At the HSE06 level, Cr on Ge's site in rutile GeO2 [P42/mnm] (in its lowest form at each charge) (remark: not checked against measurements) shows a transition level above valence band (0/-1) of 1.56 eV, a pressure coefficient of the transition level's height above the valence band (0/-1) of 20 meV/GPa and a pressure coefficient of the transition level's depth below the conduction band (0/-1) of 33 meV/GPa.

According to DD-r2SCAN, the (Zn_{Ga}–Fe_{Ga}) defect complex in monoclinic gallium(III) oxide (ground-state structure at each charge state q) (remark: not checked against measurements) has a transition level above valence band (0/-1) of 1.65 eV, a pressure coefficient of the transition level's height above the valence band (0/-1) of 19 meV/GPa and a pressure coefficient of the transition level's depth below the conduction band (0/-1) of 26 meV/GPa.

According to r2SCAN+rVV10 + SOC, Y_W–H_ad complex in free-standing monolayer 2H-WS2 (remark: the same atoms are lower as another defect; such values missed their lab check) has a transition level above valence band (+1/0) of -0.22 eV, a transition level below conduction band (+1/0) of 1.93 eV, a transition level relative to the vacuum level (+1/0) of -5.94 eV, a transition level above valence band (0/-1) of 0.66 eV, a transition level below conduction band (0/-1) of 1.06 eV and a transition level relative to the vacuum level (0/-1) of -5.07 eV.

According to HSE06, Mg on Zn's site next to a vacancy of O in wurtzite ZnO [P63mc] (net spin 1 μB at charge +1 and 0 μB at charge 0) (remark: one charge is never the lowest (negative U); the pair isn't bound at some charges) has a transition level above valence band (+1/0) of 1.49 eV and a transition level below conduction band (+1/0) of 1.05 eV.

At the HISS level, B on Si's site next to interstitial Mn in diamond cubic Si [Fd-3m] (net spin 5 μB at charge +1 and 4 μB at charge 0) (remark: this method missed its lab check) shows a transition level above valence band (+1/0) of 1.06 eV and a transition level below conduction band (+1/0) of 0.37 eV.

According to r2SCAN, the point defect Bi_{Sn} in rutile stannic oxide [P42/mnm] (N↑ − N↓ equivalent to 1 μB at q = 0 and 0 μB at q = -1) (remark: this method missed its lab check) has a transition level above valence band (0/-1) of 1.72 eV and a transition level below conduction band (0/-1) of 0.06 eV.

According to r2SCAN, the (V_{Al}–Sc_{Al}) defect complex in wurtzite aluminum nitride [P63mc] (ground-state structure at each charge state q) (remark: not checked against measurements) has a transition level above valence band (-2/-3) of 2.33 eV, a pressure coefficient of the transition level's height above the valence band (-2/-3) of 7 meV/GPa and a pressure coefficient of the transition level's depth below the conduction band (-2/-3) of 35 meV/GPa.

According to DD-r2SCAN, Au on Ti's site in tetragonal SrTiO3 [I4/mcm] (net spin 0 μB at charge +1 and 1 μB at charge 0) (remark: one charge is never the lowest (negative U); depends on the cell's size; may include a distortion of the host itself) has a transition level above valence band (+1/0) of 2.12 eV and a transition level below conduction band (+1/0) of 1.63 eV.